Calculated properties

Q: What does r2SCAN give for Sr3N2 (R-3)?
A: The mean Sr Bader volume is 22.5 Å3 and the mean N Bader volume is 26.0 Å3.

Q: What does r2SCAN+rVV10 give for CsBSe3 (P2_1/c)?
A: The mean Cs Bader volume is 38.0 Å3, the mean B Bader volume is 6.5 Å3 and the mean Se Bader volume is 32.2 Å3.

Q: What does r2SCAN+rVV10 give for SrLiRb2Br5 (Cmc2_1)?
A: The mean Rb Bader volume is 28.3 Å3, the mean Li Bader volume is 4.0 Å3, the mean Sr Bader volume is 19.5 Å3 and the mean Br Bader volume is 44.2 Å3.

Q: What does r2SCAN give for Ca3Ba2Si7 (P-62m)?
A: The mean Ba Bader volume is 28.3 Å3, the mean Ca Bader volume is 15.0 Å3 and the mean Si Bader volume is 27.8 Å3.

Q: What does r2SCAN give for La2NiCu3Ga4 (P-4m2)?
A: The mean La Bader volume is 21.7 Å3, the mean Ni Bader volume is 16.2 Å3, the mean Cu Bader volume is 16.7 Å3 and the mean Ga Bader volume is 17.8 Å3.

Q: What does r2SCAN give for In3Ti3Zr2 (Immm)?
A: The mean Zr Bader volume is 19.6 Å3, the mean Ti Bader volume is 15.0 Å3 and the mean In Bader volume is 26.2 Å3.

Q: What does r2SCAN give for Zn2Rh4VHf (P4/mmm)?
A: The mean Hf Bader volume is 12.0 Å3, the mean V Bader volume is 9.4 Å3, the mean Rh Bader volume is 17.5 Å3 and the mean Zn Bader volume is 11.3 Å3.

Q: What does r2SCAN give for YPtSi (P-6m2)?
A: The mean Y Bader volume is 14.8 Å3, the mean Pt Bader volume is 27.9 Å3 and the mean Si Bader volume is 17.1 Å3.